With r2SCAN+rVV10, we obtain for the Al2O3(0001) (corundum structure)/Os(0001) interface (remark: this method failed a lab check: a work of adhesion's change between two substrates) a work of separation of 1.04 J/m², a work of adhesion (at most twice the metal's surface energy) of 1.04 J/m² and a contact angle of 136 degrees. Calculations on Rh(111) on HfN(001) (rock salt structure) with r2SCAN+rVV10 (remark: this method failed its lab check) yield a work of separation of 4.40 J/m², a work of adhesion (at most twice the metal's surface energy) of 4.40 J/m² and a contact angle of 50 degrees. Calculations on hexagonal Ta2GaC(0001) on top of trigonal PtSe2(0001) with r2SCAN+rVV10 yield a work of separation of 2.32 J/m², a shortest distance across of 2.55 Å and a contact potential of 0.11 eV. Calculations on cubic BP(110) on top of cubic SrN2O6(110) with r2SCAN+rVV10 yield a work of separation of 0.68 J/m², a shortest distance across of 1.52 Å and an interface dipole of 1.01 eV. Calculations on Ru(0001) on ZnF2(110) (rutile structure) with r2SCAN+rVV10 (remark: this method failed a lab check: a work of adhesion's change between two substrates) yield a work of separation of 0.93 J/m², a work of adhesion (at most twice the metal's surface energy) of 0.93 J/m² and a contact angle of 136 degrees. Calculations on Fm-3m NdSe(100) on Pm-3m SrTl(110) with r2SCAN+rVV10 yield a work of separation of 0.78 J/m², a shortest distance across of 3.05 Å and a contact potential of -0.61 eV. Calculations on Na(110) on Ti2N(111) (anti-rutile structure) with r2SCAN+rVV10 yield a work of separation of 0.99 J/m², a work of adhesion (at most twice the metal's surface energy) of 0.53 J/m², a contact angle of 0 degrees and a spacing of 2.63 Å. With r2SCAN+rVV10, we obtain for tetragonal TaTe4(110) on top of rhombohedral GaBO3(10-14) (remark: this method failed a lab check: work of separation) a work of separation of 0.31 J/m².